rhombohedral Na3SbS3 (space group #160) by r²SCAN → theoretical band-gap energy 3.0 eV
Rb3Au7 (space group Cmmm) by PBEsol → net spin moment 0.0 Bohr magnetons per atom
trigonal sodium zirconium iodide (Na2ZrI6) (space group #162) by r²SCAN → ρ_calc 4.29 g cm⁻³, ΔE vs. competing phases 50 meV/atom, atomization energy per atom 2.93 eV per atom
hexagonal calcium thorium nickel boride (CaThNi8B2) (space group #191) by r²SCAN → width of the energy window where the principal components of Re ε differ in sign 0.00 eV, C*_ab 9, L* colour parameter 83, CIELAB red–green component -2, b* 9, minimum plasma frequency over polarization directions 2.34 eV